- wurtzite GaN with Li on 4.17% of the cation sites and Ti on 8.33% of the cation sites, stress-free, one quasi-random Ga42Ti4Li2N48 cell: PBEsol (remark: not checked against measurements) static dielectric constant perpendicular to c at fixed strain 10.98, clamped static relative permittivity along the c axis 12.36
- lithium- and hafnium-codoped wurtzite AlN, with 4.17% and 8.33% of cation sites occupied, respectively, stress-free, one quasi-random Al42Hf4Li2N48 cell: PBEsol static dielectric constant perpendicular to c at fixed strain 8.87, clamped static relative permittivity along the c axis 11.19
- B-doped wurtzite Al$_{0.67}$Sc$_{0.33}$N with B on 8.33% of cation sites, stress-free, one quasi-random Al28Sc16B4N48 cell: r²SCAN static dielectric constant perpendicular to c at fixed strain 10.13, clamped static relative permittivity along the c axis 16.48
- wurtzite-structure AlN with an overall cation-site B fraction of 16.7% and the dopants placed only in every other basal plane, stress-free, Al40B8N48 cell: LDA static dielectric constant perpendicular to c at fixed strain 9.25, clamped static relative permittivity along the c axis 9.91